1. SiH2I2 adsorbed on amorphous Si3N4 with 4.3 NH2 and 4.3 NH per nm², coverage 0.86 per nm², intact: r²SCAN+rVV10 (remark: partly dissociated, with a bond stretched by over 18%; one small patch, and a learned potential made the glass; the surface is metastable, as it has a lower form) shortest adsorbate–surface Si–N distance 1.88 angstrom, length of the shortest N-H···I H-bond, measured from the surface H atom to the acceptor 2.70 angstrom, largest I-Si bond length change, adsorbed minus free molecule 0.508 angstrom, largest Si-H bond length change, adsorbed minus free molecule -0.006 angstrom